| Crystal | System | Method | Remark | Result |
|---|---|---|---|---|
| surface reaction CH3CH(CH3)OH_ads → CH3C(CH3)OH_ads + H_ads on Rh(111) with 9.9 × 10¹⁴ cm⁻² of preadsorbed F | 1.01 nm² cell | harmonic transition-state theory on rev-vdW-DF2 | this method missed its lab check on clean surfaces' barriers; the barrier may be too high, as the path starts above the reactants' lowest state; only an estimate, as no saddle converged; may be too fast, as any rise to the separated fragments isn't counted | log10(k1/s⁻¹), forward step, T = 200 °C 2.4; log10(k1/s⁻¹), forward step, T = 300 °C 4.3; log10(k1/s⁻¹), forward step, T = 400 °C 5.6 |
| short-circuited capacitor of tetragonal P4mm PbZr0.5Ti0.5O3(001) with TiN(001) electrodes | 16 cation planes thick, ending in (Zr,Ti)O2 below and PbO above, ordered alloy, rock-salt TiN strained to fit the film, abrupt single-domain model, polarized away from the top interface | RPBE on r2SCAN+rVV10 geometries | not checked against measurements; the electrode is strained by up to 5.5%; sensitive to spin; carriers spilled into the film in r2SCAN+rVV10, so barriers and fields reflect a pinned band edge, not the interface | electric field across the film thickness (negative when opposing the polarisation) -1.0 MV/cm |